In experiments on PdSi (Pnma), the formation enthalpy is -0.299 eV/atom (298 K).
Task: estimate the rev-vdW-DF2 result for MnP-type palladium monosilicide (space group Pnma) (remark: doubtful: it includes the strain energy of another functional's geometry).
Answer: E_f -0.48 eV per atom